Formula	Space group	System	Functional	Remark	Result
Cs2Na2Mg4SbAs3	I4mm	-3.6% biaxial strain in the (001) plane	WC	-	calculated direct band gap 0.951 eV
In2Ga3P2Sb3	R3m	-	GGA-PBEsol	doubtful	lattice thermal conductivity parallel to c (300 K) 4.638 W/mK